Computed values

Mg2CdO3 (P-3m1); r²SCAN; average atomic basin volume of magnesium from Bader analysis 4.6 Å3; average atomic basin volume of cadmium from Bader analysis 13.0 Å3; average atomic basin volume of oxygen from Bader analysis 13.7 Å3